Calculated properties

With r²SCAN+rVV10, we obtain for BeGaSiP3 (P21) a theoretical band gap Eg of 1.24 eV. With r²SCAN+rVV10, we obtain for Ge2Te (P-3m1) a theoretical band gap Eg of 0.00 eV. Calculations on CuNiF8 (C2/m) with r²SCAN yield a theoretical band gap Eg of 0.00 eV. Calculations on Ti2OsO6 (P21/c) with r²SCAN+U yield a theoretical band gap Eg of 0.35 eV. With HSEsol, we obtain for Rb3Nb2S11 (P21/c) a theoretical band gap Eg of 2.42 eV. With r²SCAN, we obtain for Ta3O4N (C2/m) a theoretical band gap Eg of 0.00 eV. With r²SCAN+rVV10, we obtain for HgSn2SbAs (Imma) a theoretical band gap Eg of 0.00 eV. With HSE06, we obtain for Ga6AlAs7 (R3) a theoretical band gap Eg of 1.57 eV.